Computed values

the gas-phase reaction NbCl5(OMe2) → NbCl5 + Me2O was studied in PBE0-D3(BJ), where its Nb-O bond length to the leaving ligand in the reactant equals 2.317 Å, its total bond order to the leaving ligand (Wiberg-Mayer analysis) equals 0.26, its relaxed stretching force constant of the bond being broken equals 63 N/m, its Bader charge of the leaving ligand in the reactant equals 0.06 e and its electronic bond dissociation energy without fragment relaxation equals 115 kJ/mol.